Within optB88-vdW, Y substituting for Ti in TiO2-II (Pbcn) (1 in 8) (remark: doubtful: it includes the strain energy of another functional's geometry) is found to have a substitution energy of 1.48 eV.

Within HSE06, MgZnHg<sub>4</sub>Se<sub>6</sub> (#8) is found to have a volume of 27.7 Å³/atom.